DFT results

wurtzite ZnO with In on 4.17% of the cation sites and compensating vacancies on 2.08% of the cation sites, stress-free, one quasi-random Zn45In2O48 cell by HSE06 (remark: not checked against measurements) → electromechanical coupling coefficient k_t² 13.4 %
Y-doped wurtzite GaN with Y on 8.33% of cation sites, (0001) thin film under 0% biaxial strain, one quasirandom Ga44Y4N48 supercell by r2SCAN+rVV10 (remark: not checked against measurements) → electromechanical coupling coefficient k_t² 3.6 %